Computed values

Ge(110) surface with its remaining dangling bonds terminated by H, reaction P(SiH3)3(g) → P(SiH3)2* + SiH3* (dissociative adsorption) at two bonded surface atoms (bare Ge and bare Ge), 1.36 nm² cell by HSE06-D3(BJ)//r2SCAN+rVV10 with a ωB97M-V cluster correction (remark: not checked against measurements) → adsorption energy before reaction (negative if bound) -1.13 eV, energy of the product relative to the separated reactants -1.78 eV
(2×1) phase of Cl-covered Si(001), reaction Ge2H6(g) + Cl* → GeH3* + GeH3Cl(g) (exchange with a surface group; the two bonds swap partners) at a surface Si atom, 2.36 nm² cell by rev-vdW-DF2//r2SCAN+rVV10 (remark: not checked against measurements) → adsorption energy before reaction (negative if bound) -0.21 eV, reaction energy at the most stable site found, from separated reactants to separated products 0.09 eV
Si0.5Ge0.5(100)-(2×1), with one H on each dimer atom, etch step (*Si)2(*SiH)GeH + Cl2(g) → (*Si)(*SiH)GeHCl + *SiCl (Cl2 breaking the Ge-Si back bond), at a site where one Ge atom starts bonded to H at 1.54, Si at 2.40, Si at 2.41, Si at 2.44 Å, 1.22 nm² cell by rev-vdW-DF2//r2SCAN+rVV10 (remark: not checked against measurements; one random arrangement of the alloy) → adsorption energy before reaction (negative if bound) -0.33 eV, E_rxn at the lowest-energy site found, separated reactants → product -1.85 eV
α-cristobalite SiO2(101) with 4.9 single silanols per nm², etch step (*O)3SiF + H2S(g) → (*O)2SiF(SH) + *OH (H2S breaking the Si-O back bond), 1.63 nm² cell by RPBE//r2SCAN+rVV10 (remark: not checked against measurements) → reactant adsorption energy (negative if bound) -0.18 eV, E(product) − E(separated reactants) 1.67 eV, ΔE_r for the best of the sites examined (separated reactants to product) 0.87 eV
clean Si(001)-(2×1) surface with a nearby As atom in the nearest equivalent top site without a bond to the reaction site, reaction GeH4(g) → GeH3* + H* (dissociative adsorption) at the two atoms of one dimer (bare Si and bare Si), 2.36 nm² cell by HSE06-D3(BJ)//r2SCAN+rVV10 (remark: not checked against measurements) → adsorption energy before reaction (negative if bound) -0.49 eV, energy of the product relative to the separated reactants -2.53 eV
otherwise H-covered 4H-SiC(0001) with bilayer steps, reaction GeH4(g) → GeH3* + H* (dissociative adsorption; GeH3 goes to the C atom and H to the Si atom) at an atom of a step's edge and the lower terrace's nearest (bare C and bare Si), 2.62 nm² cell by rev-vdW-DF2//r2SCAN+rVV10 (remark: not checked against measurements) → adsorption energy before reaction (negative if bound) -0.23 eV, energy of the product relative to the separated reactants -3.06 eV
pristine anatase TiO2(101), ligand transfer O* + SF4 → O-SF3* + F*, which hands F to a top Ti atom (originally bonded to 5 O), 1.55 nm² cell by RPBE//r2SCAN+rVV10 (remark: not checked against measurements; a ligand has nearly transferred in the adsorbed state) → adsorption energy before reaction (negative if bound) 0.03 eV
β-Si3N4(0001) with 6.0 NH2 and 6.0 NH per nm², etch step (*N)2(*NH)Si(CF3) + HCl(g) → (*N)2(*NH)SiCl + CHF3(g) (HCl replacing CF3), 1.50 nm² cell by rev-vdW-DF2//r2SCAN+rVV10 (remark: not checked against measurements) → reactant adsorption energy (negative if bound) -0.20 eV, ΣE(isolated products) − ΣE(isolated reactants) -1.15 eV, energy of the adsorbed products relative to the separated reactants -1.48 eV, desorption energy E_des of the volatile product 0.33 eV
clean (11-20) surface of GaN, reaction SiH2Cl2(g) → SiH2Cl* + Cl* (dissociative adsorption; SiH2Cl goes to the N atom and Cl to the Ga atom) at two bonded surface atoms (bare Ga and bare N), 1.14 nm² cell by RPBE//r2SCAN+rVV10 (remark: not checked against measurements) → reactant adsorption energy (negative if bound) 0.05 eV, energy of reaction from isolated reactants to product -1.05 eV
2×1-reconstructed Si(001), otherwise H-terminated, reaction Si2H6(g) → SiH3* + SiH3* (dissociative adsorption; SiH3 goes to the Si atom and SiH3 to the Sn atom) at the two atoms of one dimer (bare Si and bare Sn), 2.36 nm² cell by r2SCAN+rVV10 (remark: not checked against measurements) → adsorption energy before reaction (negative if bound) -0.54 eV, energy of reaction from isolated reactants to product, at the best site identified -2.14 eV
hydrogen-terminated InN(0001) surface, reaction SiH4(g) + H* → SiH3* + H2(g) (exchange with a surface group; the molecule's Si atom gives one of its own H atoms to the leaving group, and takes the surface's) at a surface In atom, H on three top atoms in four, 1.30 nm² cell by RPBE//r2SCAN+rVV10 (remark: not checked against measurements) → adsorption energy before reaction (negative if bound) -0.03 eV, energy change on going from the separated reactants to the separated products -0.13 eV, reaction energy ΔE, separated reactants → adsorbed products (before desorption) -0.09 eV, desorption energy of the gas-phase product -0.04 eV
otherwise clean (2×4)-reconstructed (001) surface of InP with mixed dimers, reaction H2(g) + CH3* → H* + CH4(g) (exchange with a surface group; the molecule's H atom bonds to the surface group's C atom, and the rest of the molecule stays on the surface) at a surface In atom, a neighbouring P bears H, 2.77 nm² cell by RPBE//r2SCAN+rVV10 (remark: not checked against measurements) → adsorption energy before reaction (negative if bound) 0.02 eV, energy change on going from the separated reactants to the separated products -0.51 eV, reaction energy ΔE, separated reactants → adsorbed products (before desorption) -0.45 eV, desorption energy of the gas-phase product -0.07 eV